| Crystal | Space group | Case | Method | out-of-plane strain normal to (0001) [%] |
|---|---|---|---|---|
| Zn4AlGaO7 | P63/mmc | +3% equibiaxial strain in (0001) | DFT-r2SCAN | -2.222 |
| GeSi2 | P-3m1 | +2.4% biaxial strain in the (0001) plane | DFT-HSE06 | -0.649 |
| La6IrO12 | R-3 | +1% equibiaxial strain in (0001) | DFT-r2SCAN | -0.827 |
| HfSn4S4Se6 | P3m1 | +1% equibiaxial strain in (0001) | r²SCAN+D3(BJ) | -0.759 |